First-principles data

rhombohedral SrTeO3 (R3c) by DFT (r2SCAN) => density 4.94 g/cm³, energy above competing phases 85 meV/atom, cohesive energy 4.54 eV/atom; vs observed: SrTeO3 (phase not stated): density 4.82 g/cm³